a ThAuSi(101̄2) slab (P6̄m2) was studied in r2SCAN, where its E_surf equals 1.59 J m-2.

CeNi₄In (F4̄3m) was studied in r2SCAN, where its formation enthalpy equals -0.34 eV atom⁻¹.

Within r2SCAN, ThCuSi (P6₃/mmc) is found to have a crystallographic density Dx of 8.85 g/cc, a decomposition energy (negative if stable) of -58 meV/atom, a crystal binding energy relative to isolated atoms of 5.52 eV atom⁻¹ and a DOS(EF) of 0.80 per eV per atom.

CrUO₅(SO₄) (P2₁/c) was studied in r²SCAN+rVV10, where its crystallographic density Dx equals 4.06 g/cc, its decomposition energy (negative if stable) equals 69 meV/atom and its crystal binding energy relative to isolated atoms equals 5.29 eV atom⁻¹.